DFT results

r2SCAN+U predicts that Sr2DyCu2GaO7 [Ima2] (remark: 4f levels left out) has a formation energy relative to the convex hull of 0.0 meV per atom, a ρ_calc of 6.39 g/cc and a μ_net without 4f moments of 0.00 μB per formula unit.